Computed values

Formula; Space group; Case; Method; Remark; Result
Sr5Sb3O12; P-1; -; MACE-MPA-0 (machine-learned potential); -; bulk modulus 108 GPa
SnPb₂Si₃Ge₆; P31m; biaxial ε∥ = -2.4%, (0001) plane; DFT (LDA); without LO-TO splitting; highest zone-center phonon frequency 372 cm-1
ordered Hf₀.₅Zr₀.₅N; P-6m2; biaxial ε∥ = +2.25%, (10-10) plane; DFT (LDA); -; density of states within about 0.2 eV of the Fermi level 0.283 states/eV per atom
KHSO₄ (potassium bisulfate); P2₁/c; -; HSE06@PBE; -; calculated smallest direct gap 7.543 eV
indium gallium aluminum phosphide InGa₃AlP₅; R3m; biaxial ε∥ = +0.75%, (0001) plane; GFN1-xTB (tight binding); -; volume 23.0 Å³/atom
intermetallic RuIr; Pm-3m; in the unit cell of RuAl; DFT-PBE; -; largest spin moment on one atom 0.351 μB
MgHgSeTe; R3m; -; MACE-MPA-0 (machine-learned potential); without LO-TO splitting; highest zone-center phonon frequency 223 cm-1
intermetallic Ru₆Rh₇Co; P3m1; biaxial ε∥ = -2%, (0001) plane; MACE-MPA-0 (machine-learned potential); -; volume 13.4 Å³/atom